First-principles data

1. Au [Fm-3m, cubic], pure shear stress on the (001) plane in the [110] direction: r2SCAN distance between the Au-Au neighbours that the load stretches most (at 0% shear strain) 2.917 Å, distance between the Au-Au neighbours that the load stretches most (at 1.4% shear strain) 2.932 Å, distance between the Au-Au neighbours that the load stretches most (at 3.5% shear strain) 2.957 Å, distance between the Au-Au neighbours that the load stretches most (at 7% shear strain) 3.007 Å